Relaxed structures from a DFT study of a W vacancy near the interface of h-BN on monolayer WSe2

They can include metastable forms and reference structures, such as a clean host or a free molecule. Learned potentials proposed many of the starting structures, and made any amorphous part.

A periodic cell (B84N84Se32W15, charge -3, net moment 3 μB), relaxed in r2SCAN+rVV10:
215
Lattice="13.1978 0 0 0 11.4296 0 0 0 16.7688" pbc="T T T"
Se 0.966 1.151 1.592
Se 4.305 1.154 1.593
Se 7.604 1.169 1.565
Se 10.866 1.176 1.567
Se 2.638 3.938 1.605
Se 5.971 4.013 1.565
Se 9.239 4.034 1.577
Se 12.511 4.017 1.565
Se 0.991 6.818 1.568
Se 4.286 6.808 1.57
Se 7.587 6.892 1.58
Se 10.886 6.886 1.578
Se 2.645 9.681 1.598
Se 5.896 9.741 1.608
Se 9.243 9.738 1.579
Se 12.582 9.742 1.609
W 9.237 0.221 3.242
W 5.972 0.255 3.242
W 12.501 0.255 3.242
W 0.918 3.043 3.241
W 4.362 3.046 3.241
W 7.604 3.066 3.242
W 10.875 3.072 3.242
W 2.637 5.869 3.242
W 5.958 5.902 3.242
W 9.238 5.937 3.242
W 12.521 5.905 3.242
W 1.025 8.693 3.243
W 4.261 8.688 3.243
W 7.588 8.791 3.242
W 10.895 8.786 3.242
Se 0.967 1.149 4.89
Se 4.303 1.153 4.889
Se 7.604 1.169 4.919
Se 10.867 1.176 4.918
Se 2.638 3.937 4.878
Se 5.97 4.013 4.919
Se 9.239 4.033 4.907
Se 12.512 4.016 4.918
Se 0.991 6.817 4.917
Se 4.286 6.807 4.915
Se 7.587 6.892 4.905
Se 10.886 6.886 4.907
Se 2.645 9.677 4.89
Se 5.896 9.742 4.876
Se 9.243 9.739 4.905
Se 12.582 9.742 4.876
B 0.341 1.022 8.325
B 6.937 1.022 8.347
B 4.581 1.834 8.328
B 2.224 2.652 8.336
N 3.639 2.925 8.341
B 4.109 4.285 8.344
B 3.638 6.736 8.346
B 1.282 7.551 8.348
B 7.88 7.551 8.348
B 5.522 8.369 8.341
B 12.124 8.369 8.346
N 0.339 8.64 8.347
N 6.938 8.64 8.348
B 3.164 9.185 8.328
B 9.765 9.186 8.349
N 4.58 9.456 8.341
N 11.179 9.457 8.35
B 0.812 10.002 8.335
B 7.408 10.002 8.346
B 5.05 10.818 8.337
B 11.653 10.818 8.343
N 6.466 11.09 8.347
N 13.065 11.09 8.339
B 2.696 0.204 8.354
B 9.295 0.205 8.374
N 4.109 0.475 8.37
N 10.709 0.475 8.378
N 1.754 1.293 8.365
N 8.353 1.293 8.382
B 11.181 1.836 8.351
N 5.996 2.11 8.352
N 12.593 2.11 8.352
B 8.823 2.653 8.355
N 10.238 2.926 8.359
B 6.465 3.469 8.351
B 13.065 3.469 8.351
N 1.281 3.741 8.351
N 7.88 3.742 8.36
B 10.709 4.287 8.357
N 5.522 4.559 8.378
N 12.122 4.559 8.387
B 1.752 5.102 8.35
B 8.351 5.103 8.355
N 3.166 5.375 8.351
N 9.766 5.376 8.359
B 5.994 5.919 8.371
B 12.595 5.919 8.378
N 0.81 6.19 8.384
N 7.409 6.19 8.379
B 10.238 6.736 8.351
N 5.053 7.008 8.373
N 11.652 7.008 8.379
N 2.695 7.823 8.352
N 9.294 7.824 8.351
N 2.223 10.274 8.368
N 8.822 10.274 8.379
N 2.694 0.208 11.626
N 9.293 0.208 11.627
B 4.108 0.48 11.626
B 10.707 0.48 11.627
N 0.338 1.024 11.626
N 6.936 1.024 11.626
B 1.752 1.296 11.626
B 8.35 1.296 11.627
N 4.58 1.841 11.626
N 11.179 1.841 11.627
B 5.993 2.113 11.626
B 12.593 2.113 11.627
N 2.223 2.657 11.626
N 8.822 2.657 11.627
B 3.637 2.929 11.626
B 10.236 2.929 11.627
N 6.465 3.474 11.626
N 13.064 3.474 11.627
B 1.281 3.746 11.627
B 7.879 3.746 11.627
N 4.108 4.29 11.626
N 10.707 4.29 11.627
B 5.522 4.562 11.626
B 12.122 4.562 11.627
N 1.752 5.107 11.627
N 8.351 5.106 11.627
B 3.166 5.379 11.627
B 9.765 5.378 11.627
N 5.994 5.923 11.626
N 12.593 5.923 11.627
B 0.809 6.195 11.627
B 7.407 6.195 11.627
N 3.637 6.739 11.626
N 10.236 6.739 11.627
B 5.051 7.012 11.626
B 11.65 7.011 11.627
N 1.28 7.556 11.627
N 7.879 7.556 11.627
B 2.695 7.828 11.626
B 9.293 7.828 11.627
N 5.522 8.372 11.626
N 12.121 8.372 11.627
B 0.338 8.645 11.627
B 6.936 8.644 11.626
N 3.166 9.189 11.626
N 9.765 9.188 11.627
B 4.579 9.461 11.626
B 11.179 9.461 11.627
N 0.809 10.005 11.626
N 7.408 10.005 11.626
B 2.223 10.277 11.626
B 8.822 10.277 11.627
N 5.051 10.821 11.626
N 11.65 10.821 11.627
B 6.464 11.094 11.626
B 13.065 11.094 11.626
B 2.696 0.204 14.898
B 9.296 0.205 14.88
N 4.11 0.475 14.882
N 10.709 0.475 14.875
B 0.342 1.022 14.927
B 6.938 1.022 14.905
N 1.755 1.293 14.887
N 8.354 1.293 14.871
B 4.581 1.834 14.924
B 11.182 1.836 14.902
N 5.996 2.11 14.9
N 12.594 2.11 14.9
B 2.225 2.652 14.916
B 8.824 2.653 14.898
N 3.639 2.925 14.911
N 10.238 2.926 14.894
B 6.465 3.469 14.902
B 13.065 3.469 14.902
N 1.281 3.741 14.902
N 7.88 3.742 14.893
B 4.109 4.285 14.908
B 10.71 4.287 14.896
N 5.523 4.559 14.875
N 12.122 4.559 14.866
B 1.753 5.101 14.903
B 8.352 5.103 14.898
N 3.167 5.375 14.902
N 9.766 5.376 14.895
B 5.994 5.919 14.882
B 12.595 5.919 14.876
N 0.81 6.19 14.868
N 7.409 6.19 14.874
B 3.638 6.736 14.907
B 10.239 6.736 14.902
N 5.054 7.008 14.88
N 11.653 7.008 14.874
B 1.283 7.551 14.905
B 7.88 7.551 14.905
N 2.696 7.823 14.901
N 9.295 7.824 14.902
B 5.523 8.369 14.911
B 12.125 8.369 14.907
N 0.34 8.64 14.906
N 6.939 8.64 14.905
B 3.165 9.185 14.925
B 9.766 9.186 14.905
N 4.581 9.456 14.912
N 11.18 9.457 14.903
B 0.812 10.002 14.917
B 7.409 10.002 14.907
N 2.224 10.274 14.884
N 8.823 10.274 14.874
B 5.051 10.818 14.915
B 11.653 10.818 14.91
N 6.467 11.09 14.905
N 13.066 11.09 14.913

A periodic cell (B84N84Se32W15, charge -3, net moment 3 μB), relaxed in r2SCAN+rVV10:
215
Lattice="13.1978 0 0 0 11.4296 0 0 0 16.7688" pbc="T T T"
Se 1.011 1.128 1.587
Se 4.349 1.133 1.584
Se 7.647 1.148 1.556
Se 10.91 1.155 1.558
Se 2.681 3.916 1.597
Se 6.014 3.992 1.557
Se 9.282 4.012 1.568
Se 12.555 3.995 1.558
Se 1.034 6.796 1.559
Se 4.329 6.785 1.561
Se 7.63 6.871 1.571
Se 10.929 6.864 1.57
Se 2.688 9.658 1.587
Se 5.939 9.72 1.599
Se 9.286 9.717 1.571
Se 12.624 9.72 1.6
W 6.015 0.234 3.232
W 9.28 0.2 3.234
W 12.544 0.233 3.234
W 0.961 3.021 3.234
W 4.406 3.024 3.233
W 7.647 3.045 3.234
W 10.918 3.05 3.234
W 2.68 5.847 3.233
W 6.001 5.881 3.234
W 9.28 5.916 3.234
W 12.564 5.884 3.234
W 1.068 8.672 3.234
W 4.304 8.667 3.233
W 7.631 8.77 3.233
W 10.937 8.764 3.234
Se 1.009 1.129 4.883
Se 4.346 1.132 4.879
Se 7.646 1.148 4.91
Se 10.909 1.155 4.91
Se 2.682 3.916 4.87
Se 6.013 3.992 4.91
Se 9.281 4.012 4.899
Se 12.555 3.995 4.91
Se 1.034 6.796 4.908
Se 4.329 6.786 4.906
Se 7.63 6.871 4.896
Se 10.929 6.864 4.898
Se 2.688 9.659 4.878
Se 5.939 9.72 4.867
Se 9.286 9.717 4.896
Se 12.624 9.72 4.868
B 2.683 0.209 8.346
B 0.328 1.027 8.318
B 6.924 1.027 8.34
B 4.568 1.839 8.321
B 11.168 1.841 8.343
N 5.983 2.115 8.345
N 12.58 2.115 8.344
B 2.212 2.657 8.329
B 8.81 2.658 8.348
N 3.626 2.93 8.334
B 6.452 3.474 8.342
B 13.052 3.474 8.341
N 1.268 3.746 8.342
B 4.095 4.29 8.335
B 10.696 4.292 8.348
B 1.739 5.107 8.341
B 8.338 5.107 8.346
N 3.153 5.38 8.342
B 3.624 6.741 8.337
B 10.225 6.741 8.343
B 1.269 7.556 8.339
B 7.867 7.556 8.34
N 2.682 7.828 8.342
N 9.281 7.829 8.342
B 5.509 8.374 8.332
B 12.111 8.374 8.338
N 0.326 8.645 8.339
N 6.925 8.645 8.339
B 3.151 9.19 8.316
B 9.752 9.191 8.339
N 4.567 9.461 8.331
N 11.166 9.462 8.34
B 0.799 10.007 8.326
B 7.395 10.007 8.336
B 5.037 10.823 8.328
B 11.64 10.823 8.335
N 6.453 11.095 8.338
N 13.052 11.095 8.331
B 9.282 0.21 8.365
N 4.096 0.479 8.361
N 10.695 0.48 8.37
N 1.741 1.298 8.359
N 8.34 1.298 8.375
N 10.225 2.931 8.352
N 7.867 3.747 8.351
N 5.509 4.564 8.367
N 12.108 4.564 8.377
N 9.752 5.381 8.35
B 5.981 5.924 8.361
B 12.581 5.924 8.369
N 0.796 6.195 8.376
N 7.396 6.195 8.371
N 5.04 7.013 8.365
N 11.639 7.013 8.372
N 2.21 10.279 8.356
N 8.809 10.279 8.368
N 2.68 0.214 11.618
N 9.279 0.214 11.618
B 4.094 0.486 11.618
B 10.694 0.486 11.618
N 0.324 1.03 11.618
N 6.922 1.03 11.618
B 1.738 1.302 11.618
B 8.336 1.302 11.618
N 4.566 1.847 11.618
N 11.165 1.846 11.618
B 5.979 2.118 11.618
B 12.579 2.118 11.618
N 2.209 2.663 11.618
N 8.808 2.663 11.618
B 3.623 2.935 11.618
B 10.222 2.935 11.618
N 6.451 3.479 11.618
N 13.05 3.479 11.618
B 1.267 3.751 11.618
B 7.865 3.751 11.618
N 4.095 4.296 11.618
N 10.693 4.296 11.618
B 5.508 4.568 11.618
B 12.108 4.568 11.618
N 1.738 5.112 11.618
N 8.337 5.112 11.618
B 3.152 5.384 11.618
B 9.751 5.384 11.618
N 5.98 5.929 11.618
N 12.579 5.929 11.618
B 0.795 6.201 11.618
B 7.394 6.201 11.618
N 3.623 6.745 11.618
N 10.222 6.745 11.618
B 5.037 7.017 11.618
B 11.636 7.017 11.618
N 1.266 7.561 11.618
N 7.865 7.561 11.618
B 2.681 7.834 11.618
B 9.279 7.833 11.618
N 5.509 8.378 11.618
N 12.107 8.378 11.618
B 6.922 8.65 11.618
B 0.324 8.65 11.618
N 3.152 9.194 11.618
N 9.751 9.194 11.618
B 4.565 9.466 11.618
B 11.165 9.466 11.618
N 0.795 10.011 11.618
N 7.394 10.01 11.618
B 2.209 10.283 11.618
B 8.808 10.283 11.618
N 5.037 10.827 11.618
N 11.636 10.827 11.618
B 6.451 11.099 11.618
B 13.051 11.099 11.618
B 2.683 0.209 14.889
B 9.283 0.21 14.871
N 4.097 0.479 14.873
N 10.696 0.48 14.866
B 0.329 1.027 14.918
B 6.925 1.026 14.896
N 1.742 1.298 14.877
N 8.341 1.298 14.86
B 4.568 1.839 14.915
B 11.169 1.841 14.893
N 5.983 2.114 14.891
N 12.581 2.115 14.893
B 2.212 2.656 14.907
B 8.811 2.658 14.888
N 3.626 2.93 14.901
N 10.225 2.931 14.885
B 6.452 3.474 14.894
B 13.052 3.474 14.895
N 1.268 3.746 14.895
N 7.867 3.747 14.885
B 4.096 4.29 14.901
B 10.697 4.291 14.888
N 5.51 4.564 14.868
N 12.109 4.564 14.86
B 1.74 5.106 14.895
B 8.338 5.107 14.89
N 3.154 5.38 14.894
N 9.753 5.381 14.886
B 5.981 5.924 14.874
B 12.582 5.924 14.867
N 0.797 6.195 14.86
N 7.396 6.195 14.865
B 3.625 6.741 14.899
B 10.226 6.741 14.893
N 5.04 7.013 14.871
N 11.64 7.013 14.864
B 1.27 7.556 14.897
B 7.867 7.556 14.896
N 2.683 7.827 14.894
N 9.282 7.829 14.894
B 5.51 8.374 14.903
B 12.111 8.373 14.898
N 0.327 8.645 14.897
N 6.926 8.645 14.896
B 3.152 9.19 14.919
B 9.753 9.191 14.897
N 4.568 9.461 14.905
N 11.167 9.462 14.896
B 0.799 10.007 14.91
B 7.396 10.007 14.899
N 2.21 10.279 14.879
N 8.81 10.279 14.868
B 5.038 10.823 14.908
B 11.64 10.823 14.902
N 6.454 11.095 14.897
N 13.053 11.095 14.905

A periodic cell (B84N84Se32W15, charge +2, net moment 2 μB), relaxed in HSE06+D3(BJ):
215
Lattice="13.1978 0 0 0 11.4296 0 0 0 16.7688" pbc="T T T"
Se 8.73 1.326 1.56
Se 11.955 1.323 1.56
Se 3.74 4.112 1.61
Se 0.392 4.182 1.559
Se 7.084 4.18 1.562
Se 10.341 4.178 1.587
Se 2.09 6.957 1.557
Se 5.392 6.962 1.557
Se 8.693 7.029 1.585
Se 11.989 7.036 1.583
Se 0.468 9.887 1.608
Se 7.012 9.887 1.607
Se 10.336 9.879 1.581
Se 2.085 1.306 1.671
Se 5.405 1.3 1.664
Se 3.737 9.851 1.673
W 0.365 0.402 3.239
W 7.121 0.402 3.238
W 10.342 0.352 3.238
W 1.995 3.247 3.238
W 5.484 3.237 3.238
W 8.699 3.213 3.238
W 11.982 3.211 3.238
W 3.743 6.047 3.238
W 0.431 6.065 3.238
W 7.046 6.066 3.238
W 10.344 6.082 3.238
W 2.093 8.809 3.238
W 5.387 8.813 3.238
W 8.689 8.932 3.238
W 11.987 8.936 3.238
Se 2.084 1.307 4.807
Se 5.404 1.3 4.811
Se 3.737 9.852 4.803
Se 8.729 1.326 4.917
Se 11.955 1.323 4.917
Se 3.74 4.112 4.866
Se 0.392 4.182 4.918
Se 7.084 4.18 4.915
Se 10.341 4.178 4.89
Se 2.09 6.957 4.919
Se 5.392 6.962 4.92
Se 8.692 7.029 4.892
Se 11.989 7.036 4.894
Se 0.468 9.887 4.869
Se 7.012 9.887 4.869
Se 10.336 9.879 4.896
B 2.388 0.163 8.249
N 3.802 0.435 8.234
N 10.4 0.435 8.247
N 3.33 2.884 8.248
N 5.216 4.517 8.248
N 2.859 5.334 8.248
N 0.502 6.15 8.246
N 7.101 6.15 8.248
N 6.63 8.598 8.25
N 1.916 10.232 8.242
B 4.744 10.776 8.249
N 6.158 11.048 8.245
N 12.757 11.049 8.247
B 8.986 0.163 8.265
B 0.031 0.98 8.266
B 6.629 0.979 8.266
N 1.444 1.251 8.257
N 8.043 1.251 8.274
B 4.273 1.795 8.251
B 10.872 1.796 8.268
N 5.687 2.069 8.256
N 12.286 2.069 8.27
B 1.916 2.612 8.266
B 8.515 2.612 8.282
N 9.929 2.884 8.264
B 6.159 3.428 8.269
B 12.758 3.429 8.277
N 0.974 3.7 8.27
N 7.573 3.7 8.276
B 3.801 4.244 8.255
B 10.4 4.245 8.27
N 11.815 4.517 8.261
B 1.445 5.061 8.262
B 8.044 5.061 8.27
N 9.458 5.334 8.264
B 5.687 5.878 8.264
B 12.285 5.878 8.271
B 3.33 6.695 8.271
B 9.929 6.695 8.285
N 4.744 6.966 8.272
N 11.342 6.966 8.284
B 0.974 7.511 8.261
B 7.573 7.511 8.265
N 2.388 7.783 8.261
N 8.987 7.784 8.277
B 5.216 8.327 8.268
B 11.814 8.326 8.281
N 0.031 8.599 8.252
B 2.859 9.144 8.26
B 9.458 9.143 8.278
N 4.274 9.415 8.255
N 10.873 9.415 8.278
B 0.502 9.96 8.254
B 7.101 9.96 8.256
N 8.515 10.232 8.252
B 11.343 10.775 8.264
N 2.387 0.167 11.623
N 8.986 0.167 11.623
B 3.801 0.439 11.623
B 10.399 0.439 11.623
N 0.03 0.983 11.623
N 6.629 0.983 11.623
B 1.444 1.255 11.623
B 8.043 1.255 11.623
N 4.272 1.8 11.623
N 10.871 1.8 11.623
B 5.686 2.072 11.623
B 12.285 2.072 11.623
N 1.915 2.616 11.623
N 8.514 2.616 11.623
B 3.329 2.888 11.623
B 9.928 2.888 11.623
N 6.157 3.433 11.623
N 12.756 3.432 11.623
B 0.973 3.704 11.623
B 7.571 3.705 11.623
N 3.801 4.249 11.623
N 10.399 4.249 11.623
B 5.215 4.521 11.623
B 11.814 4.521 11.623
N 1.444 5.065 11.623
N 8.043 5.065 11.623
B 2.858 5.337 11.623
B 9.457 5.338 11.623
N 5.686 5.882 11.623
N 12.285 5.882 11.623
B 0.501 6.154 11.623
B 7.1 6.154 11.623
N 3.329 6.698 11.623
N 9.928 6.698 11.623
B 4.743 6.97 11.623
B 11.342 6.97 11.623
N 0.973 7.514 11.623
N 7.571 7.514 11.623
B 2.386 7.787 11.623
B 8.985 7.787 11.623
N 5.215 8.331 11.623
N 11.814 8.331 11.623
B 0.03 8.603 11.623
B 6.629 8.603 11.623
N 2.858 9.147 11.623
N 9.457 9.147 11.623
B 4.272 9.419 11.623
B 10.871 9.419 11.623
N 0.501 9.964 11.623
N 7.1 9.964 11.623
B 1.915 10.236 11.623
B 8.514 10.236 11.623
N 4.743 10.78 11.623
N 11.342 10.78 11.623
B 6.157 11.052 11.623
B 12.756 11.052 11.623
B 2.388 0.163 14.996
B 8.986 0.163 14.98
N 3.802 0.435 15.011
N 10.401 0.435 14.998
B 0.031 0.98 14.98
B 6.63 0.979 14.98
N 1.444 1.251 14.989
N 8.043 1.251 14.972
B 4.273 1.795 14.995
B 10.872 1.796 14.978
N 5.687 2.069 14.989
N 12.286 2.069 14.976
B 1.917 2.612 14.979
B 8.515 2.612 14.964
N 3.33 2.884 14.998
N 9.929 2.884 14.982
B 6.159 3.428 14.977
B 12.758 3.429 14.969
N 0.974 3.7 14.976
N 7.573 3.7 14.97
B 3.802 4.244 14.99
B 10.401 4.245 14.976
N 5.216 4.517 14.997
N 11.815 4.517 14.985
B 1.445 5.061 14.983
B 8.044 5.061 14.975
N 2.859 5.334 14.997
N 9.458 5.334 14.981
B 5.687 5.878 14.981
B 12.285 5.878 14.974
N 0.502 6.15 14.999
N 7.101 6.15 14.998
B 3.33 6.695 14.975
B 9.929 6.695 14.961
N 4.744 6.966 14.974
N 11.343 6.966 14.961
B 0.974 7.511 14.985
B 7.573 7.511 14.98
N 2.388 7.783 14.984
N 8.987 7.784 14.968
B 5.216 8.327 14.977
B 11.815 8.326 14.964
N 0.031 8.599 14.993
N 6.63 8.598 14.995
B 2.86 9.144 14.986
B 9.459 9.143 14.967
N 4.274 9.415 14.991
N 10.873 9.415 14.967
B 0.503 9.96 14.992
B 7.101 9.96 14.989
N 1.917 10.232 15.004
N 8.516 10.232 14.994
B 4.745 10.776 14.996
B 11.344 10.775 14.981
N 6.159 11.049 15
N 12.757 11.049 14.999

A periodic cell (B84N84Se32W15, charge +1, net moment 3 μB), relaxed in HSE06+D3(BJ):
215
Lattice="13.1978 0 0 0 11.4296 0 0 0 16.7688" pbc="T T T"
Se 8.731 1.204 1.551
Se 11.967 1.18 1.569
Se 0.394 4.038 1.555
Se 3.73 3.974 1.607
Se 10.337 4.048 1.582
Se 7.081 4.06 1.556
Se 2.075 6.843 1.565
Se 5.372 6.837 1.557
Se 8.677 6.904 1.577
Se 11.976 6.892 1.582
Se 0.419 9.735 1.578
Se 10.311 9.749 1.581
Se 6.984 9.769 1.607
Se 2.104 1.145 1.674
Se 5.423 1.192 1.655
Se 3.712 9.755 1.675
W 0.377 0.204 3.231
W 10.328 0.228 3.232
W 7.123 0.287 3.231
W 1.992 3.082 3.231
W 5.483 3.12 3.231
W 8.696 3.087 3.232
W 11.98 3.082 3.232
W 0.423 5.92 3.232
W 3.729 5.911 3.231
W 7.037 5.943 3.231
W 10.324 5.95 3.232
W 2.031 8.725 3.231
W 5.344 8.699 3.23
W 8.663 8.801 3.231
W 11.967 8.798 3.231
Se 2.105 1.144 4.788
Se 5.422 1.191 4.806
Se 3.713 9.755 4.786
Se 8.73 1.204 4.912
Se 11.967 1.18 4.895
Se 0.395 4.038 4.908
Se 3.731 3.975 4.856
Se 10.337 4.048 4.882
Se 7.08 4.06 4.906
Se 2.076 6.844 4.897
Se 5.372 6.838 4.905
Se 8.676 6.904 4.886
Se 11.976 6.892 4.881
Se 0.42 9.735 4.885
Se 10.31 9.749 4.882
Se 6.984 9.769 4.855
B 2.391 0.199 8.263
B 8.989 0.2 8.277
N 3.805 0.471 8.254
N 10.404 0.471 8.264
B 0.034 1.016 8.277
B 6.632 1.016 8.277
N 1.447 1.288 8.276
N 8.046 1.288 8.289
B 4.276 1.832 8.267
B 10.875 1.832 8.278
N 5.69 2.105 8.273
N 12.289 2.105 8.28
B 1.919 2.648 8.284
B 8.518 2.648 8.295
N 3.333 2.92 8.271
N 9.932 2.92 8.28
B 6.162 3.465 8.283
B 12.761 3.465 8.287
N 0.977 3.737 8.29
N 7.576 3.737 8.294
B 3.804 4.28 8.27
B 10.404 4.281 8.279
N 5.219 4.554 8.265
N 11.818 4.554 8.274
B 1.448 5.097 8.277
B 8.047 5.097 8.281
N 2.862 5.37 8.266
N 9.461 5.37 8.275
B 5.689 5.915 8.277
B 12.288 5.915 8.283
N 0.505 6.186 8.266
N 7.104 6.186 8.264
B 3.333 6.731 8.281
B 9.932 6.731 8.291
N 4.747 7.003 8.287
N 11.345 7.003 8.299
B 0.977 7.547 8.275
B 7.576 7.547 8.275
N 2.391 7.82 8.275
N 8.99 7.82 8.284
B 5.218 8.363 8.282
B 11.818 8.363 8.296
N 0.034 8.635 8.275
N 6.633 8.635 8.268
B 2.863 9.18 8.271
B 9.462 9.18 8.286
N 4.277 9.452 8.275
N 10.876 9.452 8.295
B 0.506 9.996 8.268
B 7.104 9.996 8.267
N 1.919 10.268 8.257
N 8.519 10.268 8.265
B 4.747 10.813 8.264
B 11.347 10.812 8.277
N 6.162 11.085 8.26
N 12.76 11.085 8.264
N 2.39 0.204 11.622
N 8.989 0.204 11.621
B 3.804 0.476 11.622
B 10.403 0.476 11.621
N 0.033 1.02 11.621
N 6.632 1.02 11.622
B 1.448 1.292 11.622
B 8.046 1.292 11.621
N 4.276 1.837 11.622
N 10.874 1.837 11.621
B 5.689 2.109 11.622
B 12.289 2.109 11.621
N 1.919 2.653 11.622
N 8.518 2.653 11.621
B 3.333 2.925 11.622
B 9.932 2.925 11.621
N 6.161 3.47 11.621
N 12.76 3.469 11.621
B 0.976 3.742 11.622
B 7.575 3.742 11.621
N 3.804 4.286 11.621
N 10.403 4.286 11.621
B 5.218 4.558 11.621
B 11.817 4.558 11.621
N 1.448 5.102 11.621
N 8.046 5.102 11.621
B 2.861 5.374 11.622
B 9.46 5.375 11.621
N 5.69 5.919 11.621
N 12.289 5.919 11.621
B 0.505 6.191 11.622
B 7.104 6.191 11.621
N 3.333 6.735 11.622
N 9.932 6.735 11.621
B 4.747 7.007 11.622
B 11.346 7.007 11.622
N 0.976 7.551 11.622
N 7.575 7.551 11.621
B 2.39 7.824 11.622
B 8.989 7.824 11.622
N 5.218 8.368 11.622
N 11.817 8.368 11.622
B 0.033 8.64 11.622
B 6.632 8.64 11.622
N 2.861 9.184 11.622
N 9.46 9.184 11.621
B 4.276 9.457 11.622
B 10.874 9.456 11.622
N 0.505 10.001 11.622
N 7.104 10.001 11.622
B 1.919 10.273 11.622
B 8.518 10.273 11.622
N 4.747 10.817 11.622
N 11.346 10.817 11.621
B 6.161 11.089 11.622
B 12.76 11.089 11.622
B 2.391 0.199 14.991
B 8.989 0.2 14.975
N 3.805 0.471 15.001
N 10.403 0.471 14.988
B 0.034 1.016 14.975
B 6.632 1.016 14.975
N 1.447 1.288 14.976
N 8.046 1.288 14.961
B 4.276 1.832 14.987
B 10.875 1.832 14.974
N 5.69 2.105 14.98
N 12.289 2.105 14.971
B 1.919 2.648 14.968
B 8.518 2.648 14.955
N 3.333 2.92 14.982
N 9.932 2.92 14.971
B 6.162 3.465 14.969
B 12.761 3.465 14.964
N 0.977 3.737 14.961
N 7.576 3.737 14.956
B 3.804 4.28 14.982
B 10.404 4.281 14.972
N 5.219 4.554 14.987
N 11.818 4.554 14.978
B 1.448 5.097 14.975
B 8.047 5.097 14.97
N 2.862 5.37 14.987
N 9.461 5.37 14.977
B 5.689 5.915 14.975
B 12.288 5.915 14.969
N 0.505 6.186 14.987
N 7.104 6.186 14.989
B 3.333 6.731 14.971
B 9.932 6.731 14.96
N 4.746 7.003 14.964
N 11.345 7.003 14.952
B 0.977 7.547 14.978
B 7.576 7.547 14.978
N 2.391 7.82 14.978
N 8.99 7.82 14.968
B 5.218 8.363 14.97
B 11.818 8.363 14.955
N 0.034 8.635 14.977
N 6.633 8.635 14.985
B 2.863 9.18 14.982
B 9.462 9.18 14.966
N 4.277 9.452 14.979
N 10.876 9.452 14.956
B 0.506 9.996 14.985
B 7.104 9.996 14.986
N 1.919 10.268 14.997
N 8.519 10.268 14.988
B 4.747 10.813 14.991
B 11.347 10.812 14.975
N 6.161 11.085 14.993
N 12.76 11.085 14.989
